Task: estimate the HSE06 ΔSCF on r2SCAN+rVV10 geometries result for a C atom (bonded to 2 H, N and C) of intact adsorbed BuNH2 on hydroxylated monoclinic HfO2(-111), with 2.3 terminal OH and 2.3 bridging OH per nm² (coverage 0.76 per nm²) (remark: its lab check passed, but had no case like this).
Answer: core-level C 1s binding energy (from the vacuum level of the adsorbate-free surface, calibrated to one measured line) 291.10 eV

Task: estimate the optB88-vdW//r2SCAN+rVV10 result for the reaction [C6H4N3]* + RuO4 → [C6H4N3]O2RuO2* at a full inhibitor layer of benzotriazole (bound by benzotriazole + OH* → C6H4N3* + H2O; 2.1 per nm²) on amorphous SiO2 with 4.1 OH per nm² (1.45 nm² cell) (remark: not checked against measurements; one patch of a glass that a learned potential made; the slab has a lower form).
Answer: transition-state energy (relative to the separated reactants) 0.03 eV, activation barrier (from the adsorbed state) 0.75 eV and reaction energy (from the separated reactants to the adsorbed products) -0.75 eV